Computed values

| Crystal | Space group | Method | Remark | Formation enthalpy [eV per atom] |
|---|---|---|---|---|
| orthorhombic AgPS | Pnma | r²SCAN | - | -0.17 |
| Cs6OTe2 | Fm-3m | MACE-MPA-0 (machine-learned potential) | - | -1.04 |
| tetragonal TaW5Rh2 | P-4m2 | GGA-PBEsol | - | -0.01 |
| monoclinic YLuGa2Te6 | Cm | r2SCAN+D3(BJ) | - | -0.98 |
| La3Zn2Si | P4/mmm | r²SCAN | - | -0.40 |
| hexagonal SrCu2Al9 | P6/mmm | HSE | - | -0.11 |
| cubic TiNbMoPt | F-43m | GGA-PBEsol | - | -0.44 |
| rhombohedral Hf2VS3Se3 | R3 | TPSS | doubtful: it includes the strain energy of another functional's geometry | -1.21 |